Simulation summary

Q: What does r²SCAN+rVV10 give for LiTaO₃ (lithium metatantalate) in Pnma, #62 (remark: doubtful: it includes the strain energy of another functional's geometry)?
A: The energy relative to the R3c phase is 111.3 meV per atom.

Task: estimate the PBE+D3(BJ) result for BiAlO3 in R3m.
Answer: energy relative to the R3c phase 9.74 meV per atom

Q: What does GGA-PBE give for cubic perovskite sodium metaniobate?
A: The energy relative to the R3c phase is 24.33 meV per atom.